Simulation summary

Q: What does LC-ωPBE-D3(BJ)/SMD//B3LYP-D4 give for the B-O bond-breaking reaction of water with the borosilicate glass model B(OH)2-OSi(OH)3 in aqueous solution (neat H₂O, associative path, 3 added explicit H₂O) (remark: this method missed its lab check)?
A: The Gibbs energy of the reactant complex relative to the separated reactants (25 °C) is 9.9 kJ/mol, the Gibbs energy of the first transition state relative to the separated reactants (B-O forms, 25 °C) is 43.6 kJ/mol, the Gibbs energy of the first intermediate relative to the separated reactants (adduct, 25 °C) is 30.2 kJ/mol, the Gibbs energy of the second transition state relative to the separated reactants (H transfer, 25 °C) is 40.7 kJ/mol, the Gibbs energy of the second intermediate relative to the separated reactants (adduct, 25 °C) is 39.4 kJ/mol and the Gibbs energy of the third transition state relative to the separated reactants (B-O breaks and H transfer, 25 °C) is 50.3 kJ/mol.